Al₆BeO₁₀ (space group P2₁/c) by HSE → formation enthalpy -3.12 eV/atom; vs measured: Al6BeO10 (phase not stated): formation enthalpy -5619.1 kJ/mol, or -3.4258 eV/atom (298 K)